Task: estimate the rev-vdW-DF2 result for CH3OH at Al-terminated ZrAl3(110) (D0₂₃ phase) (remark: this method missed its lab check on binding energies).
Answer: harmonic ΔG_ads at 200 °C, 10 Pa 0.39 eV, harmonic ΔG_ads at 300 °C, 10 Pa 0.63 eV and harmonic ΔG_ads at 400 °C, 10 Pa 0.86 eV

Task: estimate the rev-vdW-DF2 result for CH3OH on the mixed aluminum/ruthenium-terminated RuAl (110) surface (remark: this method missed its lab check on binding energies).
Answer: harmonic ΔG_ads at 200 °C, 10 Pa 0.49 eV, harmonic ΔG_ads at 300 °C, 10 Pa 0.72 eV and harmonic ΔG_ads at 400 °C, 10 Pa 0.95 eV